Simulation summary

Cd4Zn3S6Se (space group R3m), Se_S^{×} (site 1 of 6), 42-atom cell, from the pure elements; DFT-PBEsol; defect formation enthalpy ΔHf: 0.28 eV
La3BiO3 (space group C2/m); DFT-HSE06; calculated maximum bandgap in the neighbourhood of the Fermi energy: 1.057 eV; calculated gap between the highest occupied and lowest unoccupied levels: 1.057 eV
Sc3Te2Se2 (space group C2/m), (110) facet, 11.1 Å film; r2SCAN+SOC (remark: doubtful: it includes the strain energy of another functional's geometry); γ_surf: 0.64 J m⁻²
Zn8SSe7 (space group P3m1), neutral Zn vacancy (site 1 of 8), 48-atom cell; DFT-r2SCAN (remark: doubtful: the moment doesn't fit the electron count, so bands are partly filled on this k-mesh); total spin moment per cell: 0.845 μB; maximum local spin moment: 0.107 μB
L12 Pt3Sn (space group Pm-3m), Au_Pt, 8.33% Au; WC; density of electronic states g(E) within roughly 0.4 eV on either side of the Fermi level: 0.323 states/eV per atom
Hf6FeSn2 (space group P-62m); PET-OMat-S (machine-learned potential); modulus of rigidity (Hill average): 57.56 GPa; isotropic Young's modulus in the Voigt–Reuss–Hill (VRH) scheme: 147.6 GPa; C11: 189.6 GPa; C12: 76.71 GPa; C13: 88.21 GPa; C33: 139.0 GPa
Ni3Cu (space group Imm2), (100) facet, 3.7 Å film; EAM (force field); γ_surf: 3.21 J m⁻²
ordered Sc3As2Te0.5S0.5 (space group C2/m); DFT-r2SCAN; volume: 20.8 Å3/atom
VRuAg2 (space group P4/nmm), Ru_Ag^{×} (next to 8 Ag and 4 Ru), 32-atom cell, from the pure elements; r2SCAN+SOC (remark: doubtful: it includes the strain energy of another functional's geometry); defect formation enthalpy ΔHf: 1.22 eV
Sr2FeAlO6 (space group P4/mmm); DFT-r2SCAN (remark: doubtful); density of electronic states g(E) within roughly 0.4 eV on either side of the Fermi level: 0.277 states/eV per atom; spin polarization near the Fermi level: -35.22 %
Ta3TiVC5 (space group R3m); HISS; density of electronic states g(E) within roughly 0.4 eV on either side of the Fermi level: 0.264 states/eV per atom
Sc2Co2Si (space group P-1), Va_Co^{×}, 30-atom cell, from the pure elements; DFT-r2SCAN; defect formation enthalpy ΔHf: 1.25 eV
infinite-layer CaCuO2, Mg_Cu, 12.5% Mg; DFT-r2SCAN; density of electronic states g(E) within roughly 0.4 eV on either side of the Fermi level: 0.162 states/eV per atom
Ti4CoNi3Si4 (space group Pm); DFT-r2SCAN; average distance between Co and its 4 nearest neighbours: 2.293 Å; average distance between Ni and its 4 nearest neighbours: 2.312 Å
Ni3Al2 (space group Fdd2), Pt_Ni (site 1 of 2), 1 in 18; DFT-r2SCAN; substitution energy: -0.64 eV
EuNiSi2 (space group Cmcm), (001) surface, 8.0 Å film; DFT-r2SCAN (remark: not the ground state); magnetic moment per atom: 1.75 μ_B/atom
ordered Ga0.5Al0.5P (space group C2/m), As_P (next to 2 Al, 1 Ga and 1 P), 1 in 16; DFT-r2SCAN; substitution energy: 0.25 eV
BaAl2S4, (100) film, about 8 Å thick (on the ordered crystal's own axes), with Te for the outermost S; vdW-DF-cx; ionisation energy: 5.84 eV
TaNb2Ge6 (space group C222), (001) facet, 6.7 Å film; DFT-r2SCAN; ⟨dNN⟩: 2.658 Å; film thickness t from the outermost nuclear positions: 4.773 Å; minimum nearest-neighbour distance: 2.589 Å
BaAgI3 (space group C2/m); DFT-PBEsol; effective mass of electrons: 0.28 m_0
CoNiP (space group P4/nmm); DFT-r2SCAN; volume: 10.7 Å3/atom
Pb3SnS4 (space group P21/m), (010) facet, 6.2 Å film; SCAN+rVV10; calculated band gap: 0.89 eV
CoGaGe (space group P4/nmm), Mn substituting for Co, 1 in 8; DFT-PBEsol; substitution energy: 0.33 eV
Pt7ZnSi2 (space group I4/mmm), Zn_Pt^{×} (4-fold site), 30-atom cell, from the pure elements; DFT-HSE06 (remark: doubtful: it includes the strain energy of another functional's geometry); defect formation enthalpy ΔHf: 1.38 eV